DFT results

| Compound | Case | Theory | Remark | Principal ¹³⁷Ba hyperfine value (smallest in size) [MHz] | Principal ¹³⁷Ba hyperfine value (middle in size) [MHz] | Principal ¹³⁷Ba hyperfine value (largest in size) [MHz] |
|---|---|---|---|---|---|---|
| monoclinic hafnium(IV) oxide | Ba-for-Hf substitution next to a C-for-O substitution, charge +1, spin 1/2, on the O site with 3 Hf at a mean 2.08 Å, about C1 symmetry, nucleus: Ba with 8 O at 2.37 to 3.33 Å, part of the defect, 3.08 Å from the atom with the most spin | DFT-HSE06 | this charge is never the stable one; the isotropic part lacks core polarization | 5.76 | 6.16 | 23.7 |